First-principles data

crystal, system, functional, remark, "segregation energy from its most stable form, which pushes one Co off its site into an interstice, in bulk CoSi2 (negative if bound) (most stable site) [eV]"
interstitial N at the coincidence interface of Si-terminated CoSi2(111) with bcc Ta(110), "one solute atom per 1.22 nm², matched at 5:8 surface cells, rotated by 24.7°, Ta strained by 0.5% and -1.5%", DFT (PBEsol), "not checked against measurements; an idealized interface, with no sites tried inside the Ta", -3.42
interstitial N at the coincidence interface of Si-terminated CoSi2(111) with N-terminated wurtzite AlN(000-1), "one solute atom per 1.10 nm², matched at 9:13 surface cells, rotated by 13.9°, AlN strained by 0.7% and 0.7%", DFT (r2SCAN), "not checked against measurements; an idealized interface, with no sites tried inside the AlN", -2.47
F interstitial at the coincidence-site interface between Si-terminated CoSi2(111) and N-terminated WC-type TaN(0001), "one solute atom per 0.86 nm², matched at 7:12 surface cells, rotated by 10.9°, TaN strained by -2.2% and -2.2%", RPBE, "not checked against measurements; an idealized interface, with no sites tried inside the TaN; a lower structure may exist; the clean interface may be only metastable", -1.85